* bare AlN(10-10), surface N atom (bonded to 3 Al, and to Zr of the adsorbate; level with the adsorbate-free surface's top heavy atom; one of 2 alike) beside intact adsorbed ZrCl4, coverage 1.08 per nm²: r2SCAN+rVV10 minimum bond distance r_min(N–Al) 1.88 Å, longest N–Al bond length 1.95 Å, d(N–Zr_ads) 2.09 Å